Within r2SCAN, ZnHf in P4/mmm (constrained to the TiZn lattice) is found to have a mean NN distance of 2.747 angstrom and an average of the 12 shortest interatomic distances from the Hf site of 2.784 angstrom.
Within HSE06, SrNa2SbF in P4/mmm (constrained to the Na2SrBiF lattice) is found to have a mean NN distance of 2.665 angstrom and an average of the 12 shortest interatomic distances from the Sb site of 3.509 angstrom.
Within HSE06, Al4N3P in Cm (+1.5% shear strain between [010] and [100]) is found to have a mean NN distance of 1.954 angstrom, a minimum first-shell coordination distance d_min of P of 2.187 angstrom and a longest center-to-vertex distance in the P coordination polyhedron of 2.230 angstrom.
Within r2SCAN, CaAu2GaAl in I-4m2 (on the lattice of CaZn2GaAl) is found to have a mean NN distance of 2.657 angstrom and an average of the 5 shortest interatomic distances from the Au site of 2.552 angstrom.
Within r2SCAN, TiWTa2 in Fm-3m (constrained to the Ta2WRu lattice) is found to have a mean NN distance of 2.762 angstrom and an average of the 8 shortest interatomic distances from the Ti site of 2.762 angstrom.
Within r2SCAN, TaGe2 in P6_222 (+0.75% [0001]/[1-100] shear strain) is found to have a mean NN distance of 2.659 angstrom, a minimum first-shell coordination distance d_min of Ta of 2.669 angstrom and a longest center-to-vertex distance in the Ta coordination polyhedron of 2.894 angstrom.
HfZnLa2O6 in R-3 (constrained to the La2ZnPtO6 lattice) was studied in r2SCAN, where its mean NN distance equals 2.106 angstrom and its average of the 6 shortest interatomic distances from the Hf site equals 2.042 angstrom.
Zn2PS4 in I-42m (on the lattice of Cu2PS4) was studied in r2SCAN, where its mean NN distance equals 2.222 angstrom and its average of the 4 shortest interatomic distances from the Zn site equals 2.319 angstrom.
Within r2SCAN, In4ScLuS8 in C2/m (under biaxial strain of -3% in the (010) plane, other dimensions fixed) is found to have a mean NN distance of 2.525 angstrom, a minimum first-shell coordination distance d_min of S of 2.481 angstrom and a longest center-to-vertex distance in the S coordination polyhedron of 2.634 angstrom.
Within PBEsol, ZnNaRb2F6 in I4/mmm (constrained to the K2NaZnF6 lattice) is found to have a mean NN distance of 2.160 angstrom and an average of the 12 shortest interatomic distances from the Rb site of 2.935 angstrom.
CaCdSe2 in R-3m (on the lattice of CaMgSe2) was studied in r2SCAN, where its mean NN distance equals 2.833 angstrom and its average of the 6 shortest interatomic distances from the Cd site equals 2.812 angstrom.
SrMg2As2 in P-3m1 (on the lattice of SrMg2P2) was studied in r2SCAN, where its mean NN distance equals 2.709 angstrom and its average of the 4 shortest interatomic distances from the As site equals 2.622 angstrom.
Within r2SCAN, Co3TaS4 in P-43m (constrained to the VCo3S4 lattice) is found to have a mean NN distance of 2.254 angstrom and an average of the 4 shortest interatomic distances from the Ta site of 2.315 angstrom.
Within HSE06, SrZnO2 in R-3m (+2.4% biaxial strain in the (0001) plane, other dimensions held) is found to have a mean NN distance of 1.966 angstrom, a minimum first-shell coordination distance d_min of Zn of 1.761 angstrom and a longest center-to-vertex distance in the Zn coordination polyhedron of 1.761 angstrom.
CdZnMg2Se4 in Cm (under biaxial strain of +3% in the (010) plane, other dimensions fixed) was studied in r2SCAN, where its mean NN distance equals 2.574 angstrom, its minimum first-shell coordination distance d_min of Se equals 2.513 angstrom and its longest center-to-vertex distance in the Se coordination polyhedron equals 2.714 angstrom.
ZnNi2CaSr in Imm2 (constrained to the SrCaPd2Zn lattice) was studied in r2SCAN, where its mean NN distance equals 2.667 angstrom and its average of the 10 shortest interatomic distances from the Ni site equals 2.978 angstrom.